Calculated properties

With r²SCAN+rVV10+SOC, we obtain for Zr2TaIr [P42/mmc, #131] a mean atomic volume of 18.5 Å³/atom.
With HSE06, we obtain for SrMgTl2 [Fm-3m, #225] a formation enthalpy of -0.30 eV per atom.